Calculated properties

Crystal; System; Functional; Remark; Result
slab of Si(111) whose top-layer atoms are each capped with one Br; etch step (*Si)3SiBr + HF(g) → (*Si)3SiF + HBr(g) (HF replacing Br), 1.15 nm² surface cell; r2SCAN+rVV10; -; "change in the cell's outward dipole (at the transition state, from the surface before the step) 0.01 e Å; Hirshfeld charge of the reacting Si atom (at the transition state) 0.14 e; Hirshfeld charge of the reacting Br atom (at the transition state) -0.05 e; Hirshfeld charge of the reacting F atom (at the transition state) -0.11 e; Hirshfeld charge of the reacting H atom (at the transition state) 0.08 e; change in the cell's outward dipole (after the step, with any gaseous product gone, from the surface before the step) -0.06 e Å"
SiO2 (amorphous, OH surface density 4.1/nm²); etch step (*O)3SiF + CH2F2(g) → (*O)2SiF2 + *OCH2F (CH2F2 breaking the Si-O back bond), Si center, neighbors before reaction F (1.58 Å), O (1.60 Å), O (1.61 Å) and O (1.63 Å), scission of the 1.63 Å bond, 1.45 nm² cell; r2SCAN+rVV10; "one patch of a glass that a learned potential made; one site of one small amorphous model; the reference surface relaxed to a lower form; the surface is metastable, as it has a lower form"; change in the cell's outward dipole (with the products adsorbed, from the surface before the step) -0.21 e Å